[HSE06 on r2SCAN+rVV10 geometries] slab model of the monoclinic HfO2 (100) surface (P21/c, free-standing, 6 cation layers), after adsorption of 2 HF per 27 Å² on each of the two surfaces (remark: not checked against measurements): specific surface energy (mean of both faces, relative to the crystal and free HF at 0 K) = -0.73 J/m2, energy with respect to the bulk monoclinic (P21/c) phase and isolated HF at 0 K = -205.6 meV per cation, adsorption energy per HF relative to the bare film (negative if favorable) = -2.163 eV